Q: What does DFT (r2SCAN) give for an O atom (bonded to 2 In, 1 Ga and 1 Zn; 3.09 Å from the defect) at interstitial H (charge +1; as a hydroxyl; nearest metals Zn at 2.3 Å, Zn at 2.4 Å, Ga at 2.4 Å, Ga at 2.5 Å and In at 3.0 Å) in In-Ga-Zn oxide (amorphous, 2:3:1 metal atomic ratio) (remark: such values missed their lab check; a learned potential made the glass)?
A: The ¹⁷O quadrupole coupling constant (C_Q) is 2.31 MHz and the asymmetry ηQ of the quadrupole coupling tensor is 0.72.

Task: estimate the r²SCAN ΔSCF result for an O atom (neighbours Ga at 1.84 Å (which has 3 O), In at 2.15 Å (6 O), In at 2.16 Å (5 O); 2.44 Å from the defect) at an O vacancy holding one H (charge -1; as H on metal; the missing O was bonded to 2 In and 1 Ga; nearest metals Ga at 1.5 Å, In at 1.8 Å, In at 2.3 Å, Ga at 3.0 Å and Ga at 3.3 Å) in amorphous InGaO_x (In/Ga = 1/1) (remark: not checked against measurements; a learned potential made the glass; it may ionize in a larger cell; metals trap two of the electrons, and in HSE06 such forms are almost never as stable as charge +1; without the cell's charged background, about 0.2 eV higher per unit of positive charge).
Answer: O 1s core-level binding energy shift relative to the O average in the defect-free film -0.85 eV

Task: estimate the harmonic transition-state theory on optB88-vdW//rev-vdW-DF2 result for the dissociative step H₂* → 2 H* on the Ru(0001) slab precovered to 1.9 hfac nm⁻² (1.59 nm² cell, hfac: hexafluoroacetylacetonate) (remark: the same calculation in rev-vdW-DF2 missed its lab check on clean surfaces' barriers).
Answer: log₁₀ of the forward rate constant kf (s⁻¹) at 200 °C 12.8, log₁₀ of the forward rate constant kf (s⁻¹) at 300 °C 12.9, log₁₀ of the forward rate constant kf (s⁻¹) at 400 °C 13.0, log10 kb (s⁻¹ per site, unit coverages) at 300 °C 6.7 and log10 of the probability of reaction per impinging gas molecule at 300 °C, provided the layer does not block it 0.0

Task: estimate the r²SCAN+rVV10 result for initially bare m-WO₃(001) after substitution of 0.9 O/nm² by 2 Cl per O removed (in-plane supercell area: 1.08 nm2).
Answer: q_Cl from Bader charge analysis, averaged over added Cl with 1 W in the first coordination shell -0.50 e and average Cl–W distance for added Cl with 1 bonded W neighbours 2.325 Å

Task: estimate the PBEsol ΔSCF on HSE06 geometries result for an added N atom (bonded to 2 Ga at 1.90 Å, 1 Al at 1.90 Å and 1 Zn at 2.06 Å; 0.9 Å into the amorphous InGaZn4O7 from the interface) at an O vacancy with added N (charge -1; 0.9 Å into the amorphous InGaZn4O7 from the interface) in a stack of bilayer of a-Al₂O₃ on top of a-InGaZn₄O₇ (remark: atoms' shifts narrowly missed their lab check; one small model of the interface).
Answer: N 1s core-electron binding energy (CEBE) relative to Ev of amorphous InGaZn₄O₇, after one-point calibration to experiment 395.21 eV

Q: What does HSE06-D3(BJ)//r²SCAN+rVV10 give for the reaction SiH(NMe2)3 → SiH(NMe2)2* + NMe2* (dissociative adsorption) on bare silicon (100) surface with p(2×2) buckled dimers (computational cell spanning 1.18 nm^2) (remark: r2SCAN+rVV10 missed its lab check on barriers)?
A: The Ea (from the adsorbed state) is 0.63 eV and the E(TS) − E(separated reactants) is -1.70 eV.

Task: estimate the RPBE on rescaled r²SCAN geometries result for an unsupported (100) film with a thickness of 0.66 nm, made of CoSi in P2₁3 (12-atomic-layer slab, both surfaces Co/Si-terminated and cut 0.87 Å above the next Co/Si layer, ordered Cl adlayer on the top surface at 5.2 atoms/nm²) (remark: not checked against measurements).
Answer: adsorption energy per Cl atom relative to ½ Cl₂ (negative = bound, no ZPE) -1.54 eV

Q: What does ωB97M-V/C-PCM//B3LYP-D4 with no outer waters give for the aqueous half-reaction [VO3F]²⁻ + H2O + H⁺ + e⁻ ⇌ [VOF(OH)3]²⁻ (remark: the same calculation in ωB97M-V/SMD missed its lab check)?
A: The standard half-cell reduction potential versus SHE is 0.58 V.

Q: What does DD-r²SCAN give for the tin-sulfur pair (Sn_Hf–S_O) in baddeleyite-type HfO₂ (energetically preferred configuration in each charge state) (remark: its two charges lie on unlike sites or axes; not checked against measurements)?
A: The E(0/-2) - E_VBM is 5.24 eV, the pressure coefficient of the energy separation from the VBM up to the (0/-2) level is 35 meV/GPa and the pressure derivative of the (0/-2) level depth below the conduction-band minimum is -27 meV/GPa.

Task: estimate the harmonic transition-state theory on RPBE//rev-vdW-DF2 result for the reaction Pt(CH3)3(Cp)* → Pt(CH3)2(Cp)* + CH3* on Si-terminated PtSi(011) (axes b < a < c) precovered with 17.7 Pt per nm² (periodic surface cell of 1.58 square nanometres) (remark: the barrier may be far too high, as the path may not begin at the reactant's lowest pose; may be too fast, as any rise to the separated fragments isn't counted).
Answer: log10 of the reactive sticking probability at 300 °C -15.1

Task: estimate the r²SCAN ΔSCF on r²SCAN+rVV10 geometries result for a surface Ge atom (bonded to 3 Si, and to B of the adsorbate; 0.4 Å below the adsorbate-free surface's top heavy atom) beside reacted BCl3 (split into BCl2 (on Ge) and Cl (on Si)) on bare Si₀.₅Ge₀.₅(100) in the p(2×2) buckled-dimer reconstruction (areal coverage of 0.82 per square nanometer) (remark: its lab check passed, but had no case like this; one random arrangement of the alloy; a 3p hole stands in for the 3d one; other products may be lower).
Answer: Ge 3d5/2 binding energy (referenced to the vacuum level of the adsorbate-free surface, calibrated to one measured line) 34.01 eV, EB(Ge 3d5/2) − EB(substrate Ge 3d5/2) 0.09 eV, initial-state Ge 3d5/2 chemical shift referenced to the substrate signal -0.06 eV and Ge 3d5/2 core-level shift from the substrate line (final-state part only) 0.15 eV

Task: estimate the rev-vdW-DF2 result for CHCHCCH* dissociation to CHCCHC* + H* at the (100) surface of rhodium (remark: not checked against measurements).
Answer: reaction energy for separately adsorbed reactants and products 0.10 eV

Q: What does harmonic transition-state theory on r²SCAN+rVV10//rev-vdW-DF2 give for the reaction Al(CH3CH(CH2)CH3)Cl2* → Al(CH3CH(CH2)CH3)Cl* + Cl* on Al-terminated D023-ZrAl3(110) (remark: the same calculation in rev-vdW-DF2 missed its lab check on barriers)?
A: The log₁₀ of the forward rate constant kf (s⁻¹) at 200 °C is 11.2, the log₁₀ of the forward rate constant kf (s⁻¹) at 300 °C is 11.5, the log₁₀ of the forward rate constant kf (s⁻¹) at 400 °C is 11.7, the log10 kb (s⁻¹ per site, unit coverages) at 300 °C is 11.0 and the log10 of the reactive sticking probability at 300 °C is 0.0.

Q: What does DFT (r2SCAN) give for the silicon-boron pair (Si_Al–B_Al) in 2H-AlN (charge +1, C1 symmetry, local vibrational mode: the highest of 4) (remark: may lie within the host's longitudinal optical band)?
A: The fraction of the mode's kinetic energy localized on the defect's B atom is 0.31, the modal KE fraction (N neighbour, 1.72 Å from defect Si) is 0.25, the fraction of the mode's kinetic energy localized on the defect's Si atom is 0.08, the KE(N)/KE(mode) for N at 1.56 Å from defect B (higher ratio of 2 such atoms) is 0.05, the KE(N)/KE(mode) for N at 1.56 Å from defect B (lower ratio of 2 such atoms) is 0.04 and the modal KE fraction (N neighbour, 1.55 Å from defect B) is 0.04.

Q: What does hybrid DFT (HSE06) give for GaN (wurtzite), Li content 8.33% and Ti content 16.7% of cation sites (fully relaxed, single Ga₃₆Ti₈Li₄N₄₈ SQS) (remark: the same calculation in r2SCAN+rVV10 missed its lab check)?
A: The ε∞,⊥ is 5.47 and the extraordinary component of the high-frequency dielectric tensor, E ∥ c is 5.63.

Task: estimate the HISS result for an oxygen divacancy (V_O–V_O) in ordered Hf₀.₅Zr₀.₅O₂ in Pc (Hf2Zr1-coordinated O site (⟨d⟩ 2.11 Å) and Hf2Zr2-coordinated O site (⟨d⟩ 2.19 Å), net magnetization 1 μB at charge +3, 0 μB at charge +2, charge +3 in a metastable form) (remark: one charge is never the lowest (negative U); the pair isn't bound at some charges; the host also self-traps holes; such values missed their lab check).
Answer: emission linewidth at 0 K for hole capture by the +2 charge state 0.51 eV

Q: What does DD-RSH-CAM give for tungsten at an interstitial site in rhombohedral perovskite LaAlO₃?
A: The W–O nearest-neighbour bond length for charge +2 is 1.96 Å, the W–O nearest-neighbour bond length for charge +1 is 2.04 Å, the W–O nearest-neighbour bond length for charge 0 is 2.06 Å, the W–O nearest-neighbour bond length for charge -1 is 2.13 Å and the W–O nearest-neighbour bond length for charge -2 is 2.21 Å.

Task: estimate the r²SCAN+rVV10 result for the reaction Ge-S + NH3 → Ge-NH2 + H-S of one molecule with one Ge-S bond in GeS₂ with an amorphous structure (one bond chosen as representative, 2.22 Å long, coordination 4 S at the attacked Ge and 2 Ge at the leaving S, angle at that S 100°) (remark: a learned potential made the glass; other bonds change too; the highest of 2 saddles).
Answer: zero-point correction to ETS, with the free gas and the empty glass as reference 0.09 eV

Q: What does r²SCAN+rVV10 give for the reaction O-SiHCl2* + H2 → O-SiH2Cl* + HCl (co-reactant's ligand exchange; following O-H* + SiHCl3 → O-SiHCl2* + HCl; the grafted Si is bonded to one O of the surface) on α-cristobalite SiO2(101) with 4.9 single silanols per nm² (1.63 nm² cell) (remark: not checked against measurements)?
A: The adsorption energy E_ads of the reactant (negative = exothermic) is -0.05 eV, the overall reaction energy ΔE (isolated reactants → isolated products) is 1.07 eV, the reaction energy ΔE at the best site sampled, with reactants and products at infinite separation is 0.98 eV, the reaction energy from isolated reactants to adsorbed products (before desorption) is 0.86 eV and the ΔE_des (gaseous product) is 0.20 eV.

Q: What does hybrid DFT (HSE06) give for oxygen-site carbon in beta-Ga₂O₃ (at the 4i position with 3 Ga nearest neighbours at 1.87 Å on average)?
A: The C–O nearest-neighbour bond length for charge +6 is 1.25 Å and the C off-site displacement, q = +6 is 1.56 Å.

Q: What does LC-ωPBE-D3(BJ)/SMD//B3LYP-D4 give for the aqueous cleavage of the Si-N bond of SiCl(OH)2-NHSiH3 (a cluster model of nitride with leftover Cl) by HF2⁻ with NH4⁺ (3 more waters included explicitly, 1 mol dm⁻³ etchant with its components already associated, proceeds associatively) (remark: this method missed its lab check; ωB97M-V's Si-N barriers are far below those from measured etch rates)?
A: The ΔG‡ at 25 °C (maximum rise in G from the reactants or any prior minimum) is 47.3 kJ/mol and the base-10 logarithm of the per-bond Eyring rate in s⁻¹ at 25 °C and a pre-associated etchant concentration of 1 mol L⁻¹ is 4.5.

Task: estimate the PBE0-D3(BJ)/SMD//B3LYP-D4 result for the aqueous cleavage of the Si-N bond of Si(NH2)2(OH)-NH2 (a cluster model of silicon nitride) by two HF (3 further explicit waters, etchant at 1 mol/L, its parts already together, associative path) (remark: this method missed its lab check).
Answer: ΔG of the product complex vs. separated reactants (25 °C) -117.6 kJ/mol

Q: What does binary-encounter-Bethe (BEB) theory on G0W0 levels//ωB97X-D3(BJ) give for gaseous B(SiMe3)Cl2 (name: dichloro(trimethylsilyl)borane) (remark: not checked against measurements)?
A: The total electron ionization cross section at 100 eV is 20.7 Å², the total electron ionization cross section at 200 eV is 15.9 Å², the total electron ionization cross section at 500 eV is 9.09 Å² and the total electron ionization cross section at 1000 eV is 5.44 Å².

Task: estimate the DD-PBE0 on HSE06 geometries result for indium-site iron in cubic InP in F4̄3m (charge -1, spin 2, about D2d symmetry, nucleus: In with 4 P at 2.56 Å, 8.34 Å from the atom with the most spin, mean of 8 alike).
Answer: atomic spin population (Voronoi partitioning) 0.001 electrons

Q: What does PBEsol on HSE06 geometries give for aluminum-site iridium in sapphire (Al₂O₃) (charge +1, spin 1/2, about C3 symmetry, nucleus: Al with 6 O at 1.81 to 2.07 Å, 2.72 Å from the atom with the most spin) (remark: the isotropic part lacks core polarization)?
A: The ²⁷Al isotropic hyperfine coupling constant is 8.90 MHz and the ²⁷Al anisotropic hyperfine constant b (A∥ = a + 2b) is 1.32 MHz.

Task: estimate the ωB97M-V//ωB97X-D3(BJ) result for the gas-phase dissociation MgCp(vinyl)⁺ → Mg(vinyl)⁺ + Cp (remark: not checked against measurements).
Answer: fragmentation energy at 0 K 2.07 eV

Task: estimate the LAK on r²SCAN geometries result for an O atom (bonded to 3 In and 1 Zn; 3.71 Å from the defect) at interstitial H (charge -1; as H on metal; nearest metals Zn at 1.7 Å, In at 1.9 Å, In at 2.7 Å, In at 3.3 Å and Ga at 3.3 Å) in amorphous In-Ga-Zn oxide (In:Ga:Zn = 5:1:3) (remark: such values missed their lab check; a learned potential made the glass; usually not the lowest form at this charge).
Answer: ¹⁷O quadrupole coupling constant (C_Q) 1.65 MHz

Q: What does r²SCAN on HSE06 geometries give for the tantalum-hafnium pair (Ta_Zr–Hf_Zr) in monoclinic ZrO₂ in P2₁/c (charge 0, spin 1/2, about C1 symmetry, nucleus: Ta with 7 O at 2.01 to 2.24 Å, part of the defect and with the most spin)?
A: The atomic spin population (Voronoi partitioning) is 0.593 electrons.

Q: What does HSE06 on r²SCAN geometries give for an O atom (bonded to 4 In; 3.98 Å from the defect) at interstitial H (charge +1; as a hydroxyl; nearest metals In at 2.6 Å, Ga at 2.6 Å, Ga at 2.7 Å, In at 2.9 Å and In at 2.9 Å) in amorphous In-Ga oxide (In:Ga = 3:1) (remark: such values missed their lab check; a learned potential made the glass)?
A: The ¹⁷O quadrupole coupling constant (C_Q) is 3.38 MHz.

Task: estimate the PBEsol ΔSCF on r²SCAN+rVV10 geometries result for an O atom (bonded to C; one of 2 alike) of intact adsorbed CoCp(CO)2 on 0.25 ML O(fcc)/Ir(111)-(2×2) (areal coverage of 0.98 per square nanometer) (remark: its lab check passed, but had no case like this; at best metastable, as a reacted form is lower; a bond of the surface opens).
Answer: EB(O 1s) (EF = 0, calibrated to one experimental line) 531.22 eV

Q: What does DFT (r2SCAN) give for molybdenum-site beryllium in Mo₃Si in Pm3̄n (remark: not checked against measurements)?
A: The heat of solution of beryllium (references: bulk Be and bulk Mo) is 1.51 eV.

Q: What does HSE06 on r²SCAN+rVV10 geometries give for 2D α-In₂Se₃-like AlInSSe₂ with the bottom-to-top atomic sequence Se-Al-S-In-Se (relaxed from a polar seed structure with metal-anion tetrahedra below and octahedra above) (remark: not checked against measurements)?
A: The theoretical energy band gap is 1.95 eV.